Y,Mo co-doped antipolar orthorhombic Pbca Hf0.5Zr0.5O2 with 12.5% Y and 6.25% Mo on the cation sites, zero stress, one Hf13Zr13Y4Mo2O64 special quasirandom structure (SQS) | r2SCAN+rVV10 | effective coordination number around Mo 5.8 | average first-shell bond length of Mo 1.940 angstrom | effective coordination number around O 3.3 | average first-shell bond length of O 2.126 angstrom